r2SCAN+U run on beta-CsCoO2 finished: mean Bader charge (Cs) = 0.86 e, mean Bader charge (Co) = 1.55 e, mean Bader charge (O) = -1.20 e
r2SCAN+U run on CsPb2NpCl8 (#2) finished: mean Bader charge (Cs) = 0.88 e, mean Bader charge (Pb) = 1.35 e, mean Bader charge (Np) = 2.13 e, mean Bader charge (Cl) = -0.71 e
r2SCAN+U run on Li2UPuF8 (I-4) finished: mean Bader charge (Li) = 0.92 e, mean Bader charge (U) = 2.40 e, mean Bader charge (Pu) = 2.35 e, mean Bader charge (F) = -0.82 e
DFT (r2SCAN) run on Ba5Ga2Sn (I4/mcm) finished: mean Bader charge (Ba) = 1.04 e, mean Bader charge (Ga) = -1.45 e, mean Bader charge (Sn) = -2.29 e